Crystal & Symmetry & Theory & Result \\
\hline
Ca2MgIr2 & C2/c & r²SCAN & 3d-projected local density of states at the Fermi level per eV per calcium atom 0.23; 5d-projected local density of states at the Fermi level per eV per iridium atom 0.57 \\
Au5Sr12N2 & C2/m & r²SCAN & 4d-projected local density of states at the Fermi level per eV per strontium atom 0.36; 5d-projected local density of states at the Fermi level per eV per gold atom 0.018; 2p-projected local density of states at the Fermi level per eV per nitrogen atom 0.16 \\
NiCoLaAs2 & P4/nmm & r²SCAN & 5d-projected local density of states at the Fermi level per eV per lanthanum atom 0.50; 4f-projected local density of states at the Fermi level per eV per lanthanum atom 0.096; 3d-projected local density of states at the Fermi level per eV per cobalt atom 0.96; 3d-projected local density of states at the Fermi level per eV per nickel atom 0.51; 4s-projected local density of states at the Fermi level per eV per arsenic atom 0.035; 4p-projected local density of states at the Fermi level per eV per arsenic atom 0.28 \\
RhCoFe2P2 & Pmc21 & r²SCAN & 3d-projected local density of states at the Fermi level per eV per iron atom 0.73; 3d-projected local density of states at the Fermi level per eV per cobalt atom 0.51; 4d-projected local density of states at the Fermi level per eV per rhodium atom 0.49; 3p-projected local density of states at the Fermi level per eV per phosphorus atom 0.12 \\
5H-AlCaSi & - & r²SCAN & 3d-projected local density of states at the Fermi level per eV per calcium atom 0.51; 3p-projected local density of states at the Fermi level per eV per aluminum atom 0.23; 3p-projected local density of states at the Fermi level per eV per silicon atom 0.17 \\
Ag3Mg2Sr & Cmcm & r²SCAN & 4d-projected local density of states at the Fermi level per eV per strontium atom 0.70; 4d-projected local density of states at the Fermi level per eV per silver atom 0.028 \\
Ca3AgC & P-1 & r²SCAN & 3d-projected local density of states at the Fermi level per eV per calcium atom 0.66; 4d-projected local density of states at the Fermi level per eV per silver atom 0.024; 2p-projected local density of states at the Fermi level per eV per carbon atom 0.33 \\
AlCu2Ac & R-3m & r²SCAN & 6d-projected local density of states at the Fermi level per eV per actinium atom 1.21; 5f-projected local density of states at the Fermi level per eV per actinium atom 0.10; 3d-projected local density of states at the Fermi level per eV per copper atom 0.095; 3p-projected local density of states at the Fermi level per eV per aluminum atom 0.55 \\